First-principles data

r2SCAN+rVV10 gives wurtzite Al0.67Sc0.33N(0001) sandwiched between short-circuited Ru(0001) electrodes (8 cation planes thick, ordered alloy with zigzag chains of the rarer cation, hcp Ru strained to fit the film, abrupt single-domain model, polarized from bottom to top, with one N moved from the film's outermost layer into the electrode at the bottom interface, one per 83 Å², neutral cell, planes counted from the interface that the polarization points away from) (remark: not checked against measurements) a defect-induced band-edge shift in cation plane 7 (referenced to E_F) of 0.00 eV and a defect-induced band-edge shift in cation plane 8 (referenced to E_F) of 0.00 eV.
r2SCAN+rVV10 gives a shorted capacitor of wurtzite AlN (0001) between RhAl(110) electrodes (8 cation planes thick, CsCl-type RhAl strained to fit the film, abrupt single-domain model, polarized from bottom to top, with one N vacancy in the outermost layer at the bottom interface, one per 83 Å², neutral cell, planes counted from the interface that the polarization points away from) (remark: not checked against measurements; the electrode is strained by up to 6.4%; an electrode reconstructed) a defect-induced band-edge shift in cation plane 7 (referenced to E_F) of 0.00 eV and a defect-induced band-edge shift in cation plane 8 (referenced to E_F) of 0.01 eV.